compound; symmetry; functional; result
HoAG (Al5Ho3O12); -; DFT (r2SCAN); "mean Bader charge (Ho) 2.22 e; mean Bader charge (Al) 2.57 e; mean Bader charge (O) -1.63 e"
Fe4Nb5Si4; I4/m, no. 87; DFT (r2SCAN); "mean Bader charge (Nb) 0.87 e; mean Bader charge (Fe) -0.04 e; mean Bader charge (Si) -1.06 e"
GaSiF5; Immm, no. 71; DFT (r2SCAN); "mean Bader charge (Ga) 0.96 e; mean Bader charge (Si) 3.42 e; mean Bader charge (F) -0.88 e"
CoPd9Cu2; P4/mmm; DFT (r2SCAN); "mean Bader charge (Co) 0.63 e; mean Bader charge (Pd) -0.14 e; mean Bader charge (Cu) 0.31 e"
Ba2W2N5; C2/m; DFT (r2SCAN); "mean Bader charge (Ba) 1.47 e; mean Bader charge (W) 2.33 e; mean Bader charge (N) -1.52 e"
TeSe; Cmcm, no. 63; r2SCAN+rVV10; "mean Bader charge (Te) 0.30 e; mean Bader charge (Se) -0.30 e"
ZnCu5Pd6; Cmmm, no. 65; DFT (r2SCAN); "mean Bader charge (Pd) -0.29 e; mean Bader charge (Cu) 0.24 e; mean Bader charge (Zn) 0.53 e"
Ga11PdMg17; Cm, no. 8; DFT (r2SCAN); "mean Bader charge (Mg) 1.39 e; mean Bader charge (Pd) -3.14 e; mean Bader charge (Ga) -1.87 e"
CrAlB4; Immm; DFT (r2SCAN); "mean Bader charge (Cr) 1.10 e; mean Bader charge (Al) 2.42 e; mean Bader charge (B) -0.88 e"
UPaLiSe4; Imma, no. 74; r2SCAN+rVV10; "mean Bader charge (Li) 0.90 e; mean Bader charge (Pa) 2.09 e; mean Bader charge (U) 1.86 e; mean Bader charge (Se) -1.21 e"
MnAg2RbBr6; P1, no. 1; r2SCAN+U+rVV10; "mean Bader charge (Rb) 0.86 e; mean Bader charge (Ag) 0.60 e; mean Bader charge (Mn) 1.34 e; mean Bader charge (Br) -0.57 e"
Zn6Ir11B5; Pmm2, no. 25; DFT (r2SCAN); "mean Bader charge (Ir) -0.48 e; mean Bader charge (Zn) 0.67 e; mean Bader charge (B) 0.26 e"